Calculated properties

We ran r²SCAN on In$_3$Pb (Cmmm) and found that its volume is 27.6 Å3/atom. We ran GGA-PBEsol on AuAg3 (P-6m2) and found that its volumetric mass density is 12.85 g/cm^3, its average distance from each atom to its closest neighbor is 2.857 Å, its unit cell dimension a is 2.857 Å, its lattice parameter c is 9.513 Å and its mean Ag-site bond distance (CN = 12) is 2.873 Å. When indium mononitride (F-43m) is calculated with PBE+D3(BJ), the volumetric mass density is 6.780 g/cm^3, the average distance from each atom to its closest neighbor is 2.172 Å, the unit cell dimension a is 5.016 Å and the minimum distance from In to any other atom is 2.172 Å. As measured, it has a density of 6.97 g/cm³ (cubic, X-ray) and a = 4.98 Å (cubic, 300 K). We ran WC on Co$_2$HfMoSi$_2$ (Pmc2$_1$) (-1.5% biaxial strain parallel to (001)) and found that its D(E) averaged from about 0.4 eV below to about 0.4 eV above E$_F$ is 0.560 states/eV per atom. We ran GGA-PBE on Bi$_3$Sr$_4$ (I-43d) (+2.4% strain applied along the [111] axis) (remark: doubtful) and found that its D(E) averaged from about 0.4 eV below to about 0.4 eV above E$_F$ is 0.563 states/eV per atom. When Si$_2$TiV (Cmmm) (+3% [001] uniaxial strain, lateral dimensions fixed) is calculated with MS2, the D(E) averaged from about 0.2 eV below to about 0.2 eV above E$_F$ is 0.638 states/eV per atom, the mean Fermi velocity ⟨v$_F$⟩ is 3.456 10⁵ m/s, the total energy per atom referenced to zero strain is 10.22 meV per atom and the applied uniaxial stress (σ > 0 for tension) is 7.820 GPa. When PtS$_8$SnZr$_2$ (C2/m) (-1.2% biaxial strain parallel to (100)) is calculated with GGA-PBE, the directional harmonic mean hole mass ⟨1/m$_h$*⟩⁻¹ is 0.699 m₀, the total energy per atom referenced to zero strain is 1.594 meV per atom and the half-trace of the in-plane stress tensor (compression negative) is -0.931 GPa. We ran r²SCAN on gallium(III) antimonide (P4/mmm) and found that its D(E) averaged from about 0.2 eV below to about 0.2 eV above E$_F$ is 0.514 states/eV per atom.